Computed values

[HISS + one-dimensional multiphonon theory with HSE06 coupling] monoclinic HfO2 [P21/c, #14], point defect Re_Hf, total magnetic moment 1 μB for q = -4 and 0 μB for q = -5 (remark: an unsure charge correction; the repulsion is overstated; such values missed their lab check badly, and real capture can be far faster): electron-capture cross section of the -4 charge state at 300 K, direct multiphonon process = 7.7e-22 cm²